First-principles data

formula & space group & case & method & remark & result \\
\hline
Ca3SiO & Imma & In substituting for Ca (11-fold site), 1 in 18 & PBEsol+D3(BJ) & doubtful: it includes the strain energy of another functional's geometry & substitutional energy 2.27 eV \\
Ba$_4$Sr$_3$Ca$_2$(010) surface & C2/m & slab thickness = 13.3 Å & PBEsol & - & theoretical band gap 0.00 eV \\